Calculated properties

Crystal & Space group & Functional & Result \\
\hline
Y4Mg3Ir2 & P2/m & DFT-r2SCAN & Re(ε) at 633 nm -4.3; imaginary relative permittivity (2nk) at 633 nm 17 \\
Ca4Al6O12(SO4) (calcium sulfoaluminate) & I-4 & DFT-r2SCAN & S quadrupolar coupling magnitude 0.288 MHz; max. NQR freq. (S) 0.144 MHz \\
A-site-ordered perovskite SmCu3Fe4O12 & - & r2SCAN+U & bulk modulus B 210 GPa \\
Li4CdAl3 & P-4m2 & DFT-r2SCAN & cadmium 4d occupation number per atom 9.9; E_F-referenced center of mass of the occupied Cd 4d partial DOS -9.30 eV; aluminum 3p occupation number per atom 2.9; E_F-referenced center of mass of the occupied Al 3p partial DOS -2.54 eV \\
MnRu5 & Cm & DFT-r2SCAN & formation energy -0.01 eV per atom \\
Ti2Pt2GaAl & P-6m2 & DFT-r2SCAN & calculated E_g^SOC 0.00 eV \\
YMnInS3 & Cmcm & DFT-r2SCAN & largest on-site spin moment (sphere-integrated) 3.98 μ_B \\
Pb2AlSnS5 & Cmc2_1 & DFT-r2SCAN & lead 6s occupation number per atom 1.9; E_F-referenced center of mass of the occupied Pb 6s partial DOS -7.94 eV; lead 6p occupation number per atom 1.5; aluminum 3p occupation number per atom 1.6; tin 5s occupation number per atom 1.6; E_F-referenced center of mass of the occupied Sn 5s partial DOS -6.61 eV \\
Pa2Se4Cl & Ima2 & DFT-HSE06 & calculated E_g 1.14 eV \\
Y2AgAl & P4/mmm & DFT-r2SCAN & Re(ε) at 633 nm -0.71; imaginary relative permittivity (2nk) at 633 nm 17 \\
Cs2V2O5 & C2/m & r2SCAN+U & mean atomic volume 17.5 Å^3/atom \\
Zr2CoP & P21/m & DFT-r2SCAN & elastic constant C44 102 GPa; elastic constant C55 85.3 GPa; elastic constant C66 102 GPa; elastic constant C15 -2.8 GPa; elastic constant C25 5.0 GPa; elastic constant C35 -13.7 GPa \\